Task: estimate the r²SCAN+rVV10 result for an O vacancy near the a-Al2O3/monolayer-MoS2 interface (3.8 Å from interface 2 in a-Al2O3, coordinated by 3 Al) (remark: one site in one model; one charge is only metastable; not converged with the cell's size; the same calculation in HSE06 missed its lab check).
Answer: Fermi level at the +1/0 charge-state crossover, relative to the monolayer MoS2 VBM 2.19 eV